ScZr₂Fe (space group Pnma) | SevenNet-l3i5 (machine-learned potential) | energy of formation -0.13 eV per atom
BaTiNiAs2 (space group I-4m2) | r²SCAN | energy of formation -1.05 eV per atom
Ca4MnHgO6 (space group C2/m) | r2SCAN+rVV10 | energy of formation -2.57 eV per atom
BeCN2 (space group I-4m2) | WC (remark: doubtful: it includes the strain energy of another functional's geometry) | energy of formation -0.51 eV per atom
HfZrMoZn (space group P4mm) | r2SCAN-L (remark: doubtful: it includes the strain energy of another functional's geometry) | energy of formation -0.18 eV per atom
Zr₂Fe₈Si₃Ge (space group Amm2) | PBEsol | energy of formation -0.54 eV per atom
Ba₃Mg₃Cu₂Au (space group P6̄) | PBEsol | energy of formation -0.18 eV per atom
LuHCl (space group R-3m), sheet, 1 layer | PET-MAD-S 1.6 (machine-learned potential) (remark: doubtful: it includes the strain energy of another functional's geometry) | energy of formation -1.48 eV per atom
Hf₃CoPt₂Ge₃ (space group Amm2) | SevenNet-l3i5 (machine-learned potential) | energy of formation -0.82 eV per atom
Zr6FeAs2 (space group P-62m) | HSE06 | energy of formation -0.63 eV per atom
Sn₆SiGe₃ (space group Imm2) | AM05 (remark: doubtful: it includes the strain energy of another functional's geometry) | energy of formation 0.06 eV per atom
HfNi2Si2 (space group I4/mmm) | PBEsol | energy of formation -0.83 eV per atom
Nb₂W₄C₃N₃ (space group P3m1) | PBEsol | energy of formation -0.50 eV per atom
Hf3TiS2Se6 (space group C2) | PET-OMAD-S+D3(BJ) (machine-learned potential) | energy of formation -1.34 eV per atom
Cs₂RbCrF₆ (space group Fm3̄m) | PBEsol | energy of formation -2.82 eV per atom
SrPdSn (space group P6̄2m) | HSE06 | energy of formation -0.81 eV per atom
Ba₃Ni₂RuIr₃As₆ (space group F222) | SOGGA (remark: doubtful: it includes the strain energy of another functional's geometry) | energy of formation -0.63 eV per atom
PbSnO₃ (space group R3c) | MACE-MPA-0 (machine-learned potential) | energy of formation -1.54 eV per atom
MgSc2Pd4Sn (space group R-3m) | PBEsol | energy of formation -0.87 eV per atom
UPb₂TeO₈ (space group P2₁/c) | r2SCAN+rVV10 | energy of formation -2.01 eV per atom
Cd₃HgS₂Te₂ (space group P3m1) | PBEsol | energy of formation -0.39 eV per atom
Ru₂GeSn (space group P4/mmm) | HSE06 (remark: doubtful: it includes the strain energy of another functional's geometry) | energy of formation -0.28 eV per atom
NbW₂S₃Te₂Se (space group Cm) | HSE06+D3(BJ) (remark: doubtful: it includes the strain energy of another functional's geometry) | energy of formation -0.71 eV per atom
MoReS₄ (space group Pmmn), isolated sheet, 1L | r2SCAN+D3(BJ) | energy of formation -0.65 eV per atom
SrHOI (space group C2/m) | LDA (remark: doubtful: it includes the strain energy of another functional's geometry) | energy of formation -2.16 eV per atom
Al₄Te₃S (space group Pm3̄m) | r²SCAN | energy of formation -0.22 eV per atom
AgTeF6 (space group Fm-3m) | PET-MAD-S 1.6 (machine-learned potential) | energy of formation -1.84 eV per atom
YSc₄AlN₆ (space group P3m1) | r2SCAN+SOC | energy of formation -1.94 eV per atom
CaIr₄Si₂ (space group P4₂/mnm) | PET-OMat-S (machine-learned potential) | energy of formation -0.65 eV per atom
SnAs (space group R3m), isolated sheet, 1L | rVV10 | energy of formation 0.07 eV per atom
In₂Sb₂S₃Te₃ (space group Pm) | rev-vdW-DF2 | energy of formation -0.29 eV per atom
TaMo3Se8 (space group Pm), sheet, 1 layer | r2SCAN-L (remark: doubtful: it includes the strain energy of another functional's geometry) | energy of formation -0.73 eV per atom